DFT results

Task: estimate the r²SCAN result for C_Si near the nitrided SiO$_{2}$/4H-SiC(11$\bar{2}$0) heterointerface (2.3 Å deep in the 4H-SiC at interface 1, bonded to 3 C atoms and 1 N atoms) (remark: one site in one model; one charge is only metastable; the same calculation in HSE06 missed its lab check).
Answer: transition level above valence band of 4H-SiC (+1/0) -0.49 eV, transition level above valence band of 4H-SiC (0/-1) 2.80 eV, transition level above valence band of 4H-SiC (0/-2) 2.90 eV and transition level above valence band of 4H-SiC (-1/-2) 3.00 eV